With DFT-r2SCAN, we obtain for NaSr₂CmTi₄O₁₂ (P4̄2m) a total moment μ_tot of 7 μB per formula unit and a magnetization of 0.35 T.
With DFT-r2SCAN, we obtain for CaAg₅Al₇ (Imm2) a Vzz(Ca) of -0.35 ×10²¹ V/m², a ηQ(Ca) of 0.58, a magnitude of the Ca quadrupole coupling constant of 0.347 MHz and a highest pure quadrupole resonance frequency of calcium of 0.072 MHz.
With DFT-HSE06, we obtain for Na₃Y₃TcO₈ (R3̄m) a theoretical E_gap of 3.49 eV.
With DFT-r2SCAN, we obtain for LaScZrIr2 (I-4m2) a L* of 75, a CIE 1976 a* coordinate of 0.00, a yellowness (b*) of 2 and a chroma C* of 2.
Calculations on CaPaMo₂O₈ (I4̄) with DFT-HSE06 yield a magnitude of the largest Mo magnetic moment within atomic spheres of 1.00 μ_B and a magnitude of the largest Pa magnetic moment within atomic spheres of 0.11 μ_B.
Calculations on AuGe₁₃Si₁₇P (Pm) with DFT-r2SCAN yield an electronic density of states N(EF) with SO coupling of 0.08 per eV per atom.
With DFT-r2SCAN, we obtain for Ni₃Zn₂Ga (P4/mmm) a Ni–Ga nearest-neighbor distance of 2.47 Å and a Ni–Zn nearest-neighbor distance of 2.49 Å.
Calculations on Rb₅K₃H₈ (R3̄m) with r2SCAN+rVV10 yield a number of 4p electrons per rubidium atom in filled states of 6.0, a normalized first moment of the occupied Rb 4p projected density of states about the VBM of -10.43 eV, a number of 3p electrons per potassium atom in filled states of 6.0, a normalized first moment of the occupied K 3p projected density of states about the VBM of -13.09 eV, a number of 1s electrons per hydrogen atom in filled states of 1.6 and a normalized first moment of the occupied H 1s projected density of states about the VBM of -0.47 eV.
With DFT-r2SCAN, we obtain for Y2FeSn4 (Amm2) a C11 of 122 GPa, a C12 of 29.6 GPa, a C13 of 51.9 GPa, a C22 of 121 GPa, a C23 of 49.2 GPa and a C33 of 96.0 GPa.
Calculations on RbAgSeCl₆ (P312) with r2SCAN+rVV10 shifted to the HSE06 gap yield an optical absorption edge at 1 μm⁻¹ (direct transitions only) of 3.28 eV, a theoretical excess of the optical onset over the energy gap of 0.03 eV, an optical absorption edge at 10 μm⁻¹ (direct transitions only) of 3.35 eV, a direct-transition absorption coefficient α(589 nm) of 0.00 per μm and a limiting efficiency of a 0.5-micrometre-thick solar cell based on the direct absorption spectrum of 2.2 %.
With r2SCAN+rVV10 shifted to the HSE06 gap, we obtain for K2NdErTe4 (P2/m) a refractive index along c* at a wavelength of 589 nm of 2.61, a refractive index at 589 nm for light polarized along a of 2.95 and a real part of the refractive index for E ∥ b at 589 nm of 2.95.
With r2SCAN+rVV10 shifted to the HSE06 gap, we obtain for C16H19NO2S (P-1) an optical absorption edge at 1 μm⁻¹ (direct transitions only) of 4.35 eV, a theoretical excess of the optical onset over the energy gap of 0.01 eV, an optical absorption edge at 10 μm⁻¹ (direct transitions only) of 4.53 eV, a direct-transition absorption coefficient α(589 nm) of 0.00 per μm and a limiting efficiency of a 0.5-micrometre-thick solar cell based on the direct absorption spectrum of 0.0 %.
Calculations on NdBi(PO4)2 (I-4m2) with DFT-HSE06 (remark: 4f levels left out) yield a theoretical E_gap of 6.17 eV.
With DFT-r2SCAN, we obtain for YPd7Te2 (I4/mmm) a C11 of 138 GPa, a C12 of 111 GPa, a C13 of 113 GPa, a C33 of 150 GPa, a C44 of 52.5 GPa and a C66 of 33.3 GPa.
With DFT-r2SCAN, we obtain for LaAg₅Al₇ (Imm2) a L* of 84, a CIE 1976 a* coordinate of 1, a yellowness (b*) of -1 and a chroma C* of 2.
Calculations on Rb3EuSb2O6 (P-3m1) with DFT-r2SCAN yield a volume of 20.7 Å^3/atom.
With DFT-r2SCAN, we obtain for TbAg₂In (Fm3̄m) a L* of 80, a CIE 1976 a* coordinate of -4, a yellowness (b*) of 9 and a chroma C* of 10.
With r2SCAN+U+rVV10 shifted to the HSE06 gap, we obtain for Pb₂MnI₆ (P3̄1m) a RI (long-wavelength limit) of 2.37, an electronic part of the relative permittivity (εel) of 5.62, a n at 589 nm of 2.54, an optical anisotropy Δn in the long-wavelength limit of 0.099, a Δn at 589 nm of 0.132 and an Abbe number of 11.
Calculations on La₃Si₂O₇Cl₃ (P2₁) with r2SCAN shifted to the HSE06 gap yield an optical absorption edge at 1 μm⁻¹ (direct transitions only) of 6.73 eV, a theoretical excess of the optical onset over the energy gap of 0.24 eV, an optical absorption edge at 10 μm⁻¹ (direct transitions only) of 6.92 eV, a direct-transition absorption coefficient α(589 nm) of 0.00 per μm and a limiting efficiency of a 0.5-micrometre-thick solar cell based on the direct absorption spectrum of 0.0 %.
With DFT-r2SCAN, we obtain for Ca₂YZrAs₄ (P2/m) an interband imaginary permittivity ε″ at 0.5 eV of 13, an interband imaginary permittivity ε″ at 0.75 eV of 18, an interband imaginary permittivity ε″ at 1 eV of 10, an interband imaginary permittivity ε″ at 1.25 eV of 13, an interband imaginary permittivity ε″ at 1.5 eV of 12 and an interband imaginary permittivity ε″ at 2 eV of 10.
Calculations on Y₄GeAsSe₂ (P2/m) with DFT-r2SCAN yield a C44 of 63.8 GPa, a C55 of 63.5 GPa, a C66 of 52.8 GPa, a C15 of -17.0 GPa, a C25 of 16.9 GPa and a C35 of 0.0 GPa.
With DFT-r2SCAN, we obtain for Rh₃PtIn₄ (I4/mmm) a real part of the dielectric function at 633 nm of -0.63 and an imaginary part of the dielectric constant at a wavelength of 633 nm of 13.
Calculations on C₁₂H₈CoN₈ (P1̄) with r2SCAN+rVV10 yield a K/μ of 2.47, a longitudinal elastic wave velocity (vl) of 3.77 km/s, a vt of 1.93 km/s, an average sound velocity of 2.16 km/s, a Debye temperature θD of 298 K and a κ_min of 0.91 W/(m K).
With r2SCAN+rVV10, we obtain for C₁₂H₁₇PS₃ (P2₁) an energy separation between the two highest valence bands of 0.00 eV.